Simulation summary

* CsIn3O5 (101) (Pnma, #62): the study of adsorption in HSE06+D4 (starting from r2SCAN's structures) energy of adsorption of NH3 from the D4-corrected HSE06 hybrid functional -0.75 eV
* LuGa(BO3)2 (10-14) (R-3, #148): the study of adsorption in HSE06+D4 (starting from r2SCAN's structures) energy of adsorption of NH3 from the D4-corrected HSE06 hybrid functional -1.39 eV